Computed values

Within PBE, Au4SbAs (P4mm) (on the lattice of Cu4SbAs) is found to have a near-Fermi-level density of states (DOS, window half-width ≈ 0.2 eV) of 0.311 states/eV per atom.
Within PBE, PtCu (Pm-3m) is found to have a near-Fermi-level density of states (DOS, window half-width ≈ 0.2 eV) of 1.049 states/eV per atom and an avg. Fermi velocity vF of 3.119 10⁵ m/s.
HfRuP (P-62m) (-2% biaxial strain in the (11-20) plane) was studied in PBEsol, where its near-Fermi-level density of states (DOS, window half-width ≈ 0.2 eV) equals 0.565 states/eV per atom and its mean in-plane stress σ∥ (positive = tensile) equals -8.604 GPa.
Bi1 Fe2 O6 P1 (R3m) (ferromagnetic configuration) was studied in PBEsol, where its near-Fermi-level density of states (DOS, window half-width ≈ 0.2 eV) equals 0.359 states/eV per atom, its spin polarization near EF equals -99.25 % and its maximum local spin moment equals 3.442 μ_B.
Within PBEsol, anti-ThCr2Si2-type La2BiO2 (remark: doubtful) is found to have a near-Fermi-level density of states (DOS, window half-width ≈ 0.2 eV) of 0.155 states/eV per atom.
ScCo2 (Fd-3m) was studied in PBE+rVV10L, where its near-Fermi-level density of states (DOS, window half-width ≈ 0.2 eV) equals 1.116 states/eV per atom, its spin polarization near EF equals -49.50 % and its maximum local spin moment equals 1.103 μ_B.
Within rSCAN, Cd1 O2 Zn1 (P4/mmm) (pressurized to 1 GPa) is found to have a near-Fermi-level density of states (DOS, window half-width ≈ 0.2 eV) of 0.067 states/eV per atom.
ScZr3Si4 (Imm2) was studied in PBE, where its near-Fermi-level density of states (DOS, window half-width ≈ 0.2 eV) equals 0.449 states/eV per atom.